First-principles data

r2SCAN predicts that orthorhombic Ba5In2Se8 (111) (Fmm2, no. 42) has a surface formation energy of 0.31 J m-2.

r2SCAN gives orthorhombic CuBe3BS5 (510) (C222_1, no. 20) a surface formation energy of 0.62 J m-2.

r²SCAN+U predicts that cubic LiAlCr4O8 (110) (F-43m, no. 216) has a surface formation energy of 1.80 J m-2.

r2SCAN predicts that orthorhombic ZnSi3P2 (100) (Cmc2_1, no. 36) has a surface formation energy of 0.80 J m-2.

r2SCAN gives the (11-20) surface of NdGd3Ge4O14 (R-3m) a surface formation energy of 1.14 J m-2.

r²SCAN+rVV10 predicts that orthorhombic TlNbSe3 (001) (Pnma, no. 62) has a surface formation energy of 0.28 J m-2.

PBEsol gives the (10-10) surface of D019 Ti3In (P63/mmc) a surface formation energy of 1.85 J m-2.

r²SCAN+rVV10 predicts that the (112) surface of PbSiF6 (P42/mcm) has a surface formation energy of 0.43 J m-2.